DFT results

With RPBE//rev-vdW-DF2, we obtain for the dissociation of adsorbed CH3CH(CH3)OH into adsorbed CH3CH(CH2)OH and H on F-precovered Mo(110) (10.7 F atoms per nm²) (1.12 nm² of surface per periodic cell) (remark: the layer has a lower arrangement that the search missed; the layer rearranges into a higher form than its reference, and a lower one may exist; any barrier to entering the layer is left out) an E_TS relative to the gas-phase reactant of 1.09 eV.